compound & space group & system & theory & remark & result \\
\hline
intermetallic NiCu$_9$ & Cm, #8 & uniaxial [001] strain of -3% & GAM & - & density of states N(E) averaged over approximately E$_F$ ± 0.2 eV 0.356 states/eV per atom \\
CoGaAl2 & Cmcm & -3% biaxial strain in the (010) plane & optB88-vdW & - & density of states N(E) averaged over approximately E$_F$ ± 0.2 eV 0.319 states/eV per atom \\
LaTeSe2O & P4/nmm & - & DFT (PBEsol) & - & density of states N(E) averaged over approximately E$_F$ ± 0.2 eV 0.160 states/eV per atom \\
Mn2RhN & P-6m2 & - & r²SCAN+rVV10 & doubtful: a missing or small moment may come from starting with too little spin, or none & density of states N(E) averaged over approximately E$_F$ ± 0.2 eV 1.127 states/eV per atom; mean Fermi speed 2.748 10⁵ m/s \\